First-principles data

LaPtYZn in Amm2 / optPBE-vdW / N(E) within ~0.2 eV of EF: 0.967 states/eV per atom / mean magnitude of the group velocity on the Fermi surface: 2.884 10⁵ m/s
trigonal BaSi2 in P-3m1, -1.2% uniaxial strain along [0001] / OFR2 / N(E) within ~0.2 eV of EF: 0.326 states/eV per atom / mean magnitude of the group velocity on the Fermi surface: 5.477 10⁵ m/s / strain energy Es: 1.195 meV per atom / stress along the uniaxial loading direction (positive for tension): -0.819 GPa
Hf2VW in Fm-3m / LDA / N(E) within ~0.2 eV of EF: 1.694 states/eV per atom / mean magnitude of the group velocity on the Fermi surface: 3.795 10⁵ m/s / spin polarization ratio near the Fermi energy: -9.60 % / largest atomic spin magnetic moment: 1.202 μB
Cu2MgSc in P63/mmc / MS-B86bl / N(E) within ~0.2 eV of EF: 0.720 states/eV per atom
AuCuPtZn in Pmmm / PBEsol / N(E) within ~0.2 eV of EF: 0.187 states/eV per atom / mean magnitude of the group velocity on the Fermi surface: 7.640 10⁵ m/s / isotropic shear modulus μ (Hill approximation): 69.36 GPa / Young's modulus (Voigt–Reuss–Hill average): 185.4 GPa / direction-averaged Drude plasma frequency: 5.863 eV / ρ × λ (directional average): 14.86 10⁻¹⁶ Ω m²
BaIr in P63/mmc / PBEsol / N(E) within ~0.2 eV of EF: 0.458 states/eV per atom / mean magnitude of the group velocity on the Fermi surface: 6.657 10⁵ m/s / direction-averaged Drude plasma frequency: 5.022 eV / in-plane Drude plasma frequency: 1.873 eV / intraband plasma energy for polarisation parallel to the c axis: 8.285 eV / ρ × λ (directional average): 17.95 10⁻¹⁶ Ω m²
CHf4N in Cmmm / HISS+SOC / N(E) within ~0.2 eV of EF: 0.316 states/eV per atom
CoIrMoW in Pmmm, biaxially strained by +1.2% in the (001) plane / r²SCAN / N(E) within ~0.2 eV of EF: 0.498 states/eV per atom / mean magnitude of the group velocity on the Fermi surface: 6.254 10⁵ m/s / strain energy Es: 6.695 meV per atom / mean in-plane stress σ∥ (positive = tensile): 6.430 GPa
PbCr2O6 in P-31m / r²SCAN / N(E) within ~0.2 eV of EF: 0.457 states/eV per atom / spin polarization ratio near the Fermi energy: 89.39 % / largest atomic spin magnetic moment: 1.343 μB
InSbSn in P3m1, under uniaxial strain of +0.75% in the [0001] direction / rev-vdW-DF2 / N(E) within ~0.2 eV of EF: 0.405 states/eV per atom / mean magnitude of the group velocity on the Fermi surface: 8.331 10⁵ m/s / strain energy Es: 0.245 meV per atom / stress along the uniaxial loading direction (positive for tension): 0.202 GPa
LaPtSi in I41md, -1.5% biaxial strain in (001), no Poisson relaxation / r²SCAN / N(E) within ~0.2 eV of EF: 0.579 states/eV per atom / strain energy Es: 7.858 meV per atom / mean in-plane stress σ∥ (positive = tensile): -3.869 GPa
Y3As2Bi in P-3m1 / r²SCAN / N(E) within ~0.2 eV of EF: 0.159 states/eV per atom